First-principles data

Si3As4 (space group C2/m) by r²SCAN, harmonic → lowest Γ-point optical phonon frequency (r2SCAN, negative if imaginary) 20 cm-1, r2SCAN wavenumber of the highest optical mode at Γ excluding the non-analytical term 524 cm-1, minimum r2SCAN phonon frequency at cell-doubling zone-boundary points (negative if imaginary) 1 cm-1, r2SCAN imaginary soft-mode frequency (most negative value, 0 if none) 0 cm-1, r²SCAN maximum phonon frequency ω_max 524 cm-1, mean vibrational frequency from the r²SCAN functional 242 cm-1
V4Au5N3 (space group P-6m2) by r2SCAN → net magnetic moment μ 0.00 μB/atom
tetragonal Be₁₉CrO₂₀ (space group No. 131) by r²SCAN+U (remark: without LO-TO splitting) → highest-frequency Γ mode without LO–TO splitting 1100 cm-1
monoclinic Te₂Se (space group No. 5), wavelength: 940, thickness: 600, diameter: 5, bias: 1.2, gap: HSE06, bands: hse06 by AMSET (on HSE06's bands) → electron mobility in the photodiode 649.2 cm²/Vs, μp in the photodiode 366.9 cm²/Vs